Computed values

Task: estimate the DFT-r2SCAN result for HfMn₄Ge₆ (Fmm2).
Answer: density of states at the Fermi energy 0.56 per eV per atom

Task: estimate the DFT-r2SCAN result for La3Ni2Cu3 (Cmcm).
Answer: density of states at the Fermi energy 0.67 per eV per atom

Q: What does r2SCAN+rVV10 give for Ba₂Eu₂BiSbO (I4mm)?
A: The density of states at the Fermi energy is 0.081 per eV per atom.

Q: What does r2SCAN+rVV10 give for La₆P₅S (C2/m)?
A: The density of states at the Fermi energy is 0.20 per eV per atom.

Task: estimate the DFT-r2SCAN result for Ni₂PtAl₃ (P3̄m1).
Answer: density of states at the Fermi energy 0.38 per eV per atom

Q: What does DFT-r2SCAN give for Sc₂Pt₂Bi (P4/mbm)?
A: The density of states at the Fermi energy is 0.46 per eV per atom.

Task: estimate the r2SCAN+rVV10 result for PdPtTe₄ (P2/m).
Answer: density of states at the Fermi energy 0.46 per eV per atom

Task: estimate the DFT-r2SCAN result for CrPtGa (Cm).
Answer: density of states at the Fermi energy 0.32 per eV per atom

Q: What does DFT-r2SCAN give for Ni₁₂PtSb₃ (P4/mmm)?
A: The density of states at the Fermi energy is 0.86 per eV per atom.

Q: What does DFT-r2SCAN give for BaPd₂SnAs (I4/mmm)?
A: The density of states at the Fermi energy is 0.36 per eV per atom.

Q: What does DFT-r2SCAN give for Y4CoPt3 (Pmm2)?
A: The density of states at the Fermi energy is 0.70 per eV per atom.

Task: estimate the DFT-r2SCAN result for V₂WMn (F4̄3m).
Answer: density of states at the Fermi energy 0.56 per eV per atom